Simulation summary

Task: estimate the PBEsol result for KNa2H3 [Immm, No. 71].
Answer: shear modulus (Hill average) 12.41 GPa, Young's modulus (Hill average) 30.30 GPa, Poisson's ratio (Hill average) 0.221, longitudinal speed of sound in a polycrystal 4.911 km/s and transverse speed of sound in a polycrystal 2.938 km/s